DFT results

DFT-r2SCAN predicts that interstitial H in amorphous InGaZnO4 of low density (5.24 g/cm³) (168-atom sample no. 3, Fermi level at the conduction band minimum, against ½H2) (remark: a learned potential made the glass; not checked against measurements) has a formation energy at the most stable site (charge +1) of -1.27 eV, a formation energy at the most stable site (charge -1, counting only the hydride at -1) of 0.39 eV and a formation energy at the most stable site (charge -1, as a hydroxyl beside two trapped electrons) of -0.41 eV.